Compound	Case	Functional	Mean O-Y bond length between it and the substrate before the kick [Å]	q_Bader of the kicked O (before the kick) [e]	Average Bader charge on the bonded Y neighbours prior to recoil [e]
fluorinated bixbyite Y2O3(111), with 9.3 F per nm²	recoil ejection of O from the surface, O bonded to 3 Y atoms of the slab and 0.35 Å lower than the highest atom, initial velocity along the outward normal, 1.94 nm² supercell, T = 0 K	r²SCAN	2.20	-1.42	2.27